Calculations on neutral H in an interstitial position in Ta3TiC3Si in Cm (24-atom cell) with PBEsol yield a D(E) averaged from about 0.4 eV below to about 0.4 eV above E_F of 0.327 states/eV per atom. Calculations on the (11-20) surface of RuRhCoAl in P3m1 (4.1 Å film) with PBEsol yield a D(E) averaged from about 0.2 eV below to about 0.2 eV above E_F of 1.365 states/eV per atom, a spin polarization near the Fermi level of -9.95 % and a maximum spin magnetic moment on a single atom of 1.871 μB. With PET-OMat-S+D3(BJ) (machine-learned potential), we obtain for P-site Bi in CdSnPAs in P1 (1 in 10) a ΔE_sub of 0.8 eV. Calculations on In3Al2As4Sb(010) surface in Imm2 (8.5 Å film) with vdW-DF-cx (remark: doubtful: it includes the strain energy of another functional's geometry) yield a specific surface energy of 0.7 J m-2. With HSE06, we obtain for a substitutional Bi impurity (site 1 of 2) in ST12 germanium (1 in 48) a theoretical maximum gap around the Fermi energy of 0.777 eV and a theoretical highest occupied to lowest unoccupied eigenvalue gap of 0.000 eV. With HSE06, we obtain for vanadium-site Sn in calcium metavanadate (CaV2O6) in C2/m (1 in 6) (remark: doubtful) a theoretical maximum gap around the Fermi energy of 2.704 eV. With mBEEF, we obtain for a neutral Te vacancy (site 4 of 5) in CdHg3ZnTe5 in Cm (30-atom cell) a theoretical maximum gap around the Fermi energy of 0.299 eV and a theoretical highest occupied to lowest unoccupied eigenvalue gap of 0.299 eV. Calculations on a neutral Ag-on-Pt antisite (4-fold site) in Sr2Pt3AgSn4 in P-4m2 (30-atom cell, from the pure elements) with PET-OMAD-S (machine-learned potential) yield a formation energy of 0.7 eV. With r2SCAN+rVV10, we obtain for TiCoGeSi(100) surface in Pmn21 (5.7 Å film) a work function Φ of 4.6 eV. Calculations on LaAuZn2Ge in I4mm with PET-OMat-S (machine-learned potential) (remark: without LO-TO splitting) yield a top zone-centre optical mode of 194 cm-1. Calculations on Ag4Zn5Al(110) surface in P4/mmm (7.9 Å film) with LDA yield a D(E) averaged from about 0.2 eV below to about 0.2 eV above E_F of 0.325 states/eV per atom. With PET-OMat-S (machine-learned potential), we obtain for Sr3RuC4 in C2/m a lowest Γ-point phonon frequency excluding acoustic modes (imaginary reported as negative) of 72.08 cm-1. With OFR2, we obtain for Hf2Ge in I4/mcm a D(E) averaged from about 0.4 eV below to about 0.4 eV above E_F of 0.431 states/eV per atom. Calculations on copper(II) cyanamide (CuCN2) in Cmcm with rMS-RPBEl (remark: doubtful) yield a D(E) averaged from about 0.4 eV below to about 0.4 eV above E_F of 0.307 states/eV per atom. Calculations on B4PAs2Sb in Cm with PET-MAD-S 1.6 (machine-learned potential) yield an atomic volume of 14 A^3/atom. Calculations on Se-site Sb (site 1 of 3) in Hg5ZnS3Se3 in P3m1 (1 in 9) with r²SCAN yield a cell length a of 4.204 Å, a cell parameter along the c axis of 21.04 Å, an avg. dopant–NN distance (4 neighbors) of 2.708 Å and a volume change per atom of 0.838 %. Calculations on V2CoPd(110) surface in P4/mmm (5.5 Å film) with r²SCAN yield a D(E) averaged from about 0.2 eV below to about 0.2 eV above E_F of 1.055 states/eV per atom. With HSE06, we obtain for Ti2IrGe2 in C2/m a theoretical energy band gap of 0.0 eV. With MACE-MPA-0 (machine-learned potential), we obtain for Br substituting for Te (next to 3 Hf) in a sheet of Hf3SnSe6Te2 (1 in 6) a ΔE_sub of -1.3 eV. With PBEsol, we obtain for a neutral missing Al atom (site 3 of 4) in ordered AlP0.25As0.75 in Pm (32-atom cell) (remark: doubtful: the moment doesn't fit the electron count, so bands are partly filled on this k-mesh) a net spin magnetization integrated over the cell of 1.457 μB and a maximum spin magnetic moment on a single atom of 0.140 μB. With rev-vdW-DF2, we obtain for Zr2Sn2SSe7 in P3m1 a ΔH_f of -0.9 eV/atom. Calculations on As-site Si (site 5 of 6) in Ga5BAs6 in P1 (1 in 24) with r²SCAN yield a cell length a of 3.888 Å, a lattice parameter b of 6.782 Å, a cell parameter along the c axis of 10.33 Å, an avg. dopant–NN distance (4 neighbors) of 2.312 Å and a volume change per atom of -0.399 %. With HSE06, we obtain for Cu-site Ni (next to 4 Cu and 8 Rh) in Rh4Cu5 in I4/mmm (1 in 15) a D(E) averaged from about 0.4 eV below to about 0.4 eV above E_F of 0.702 states/eV per atom. Calculations on CrAu8Ag2(001) surface in P-1 (22.7 Å film) with optPBE-vdW (remark: not the ground state; doubtful: it includes the strain energy of another functional's geometry) yield a specific surface energy of 1.1 J m-2.